Simulation summary

We ran r²SCAN+U on NaMoO2 (R-3m) and found that its shear elastic modulus is 58 GPa and its E-modulus is 148 GPa.
When Ag3Zn2In (P-3m1) is calculated with r²SCAN, the shear elastic modulus is 21 GPa and the E-modulus is 60 GPa.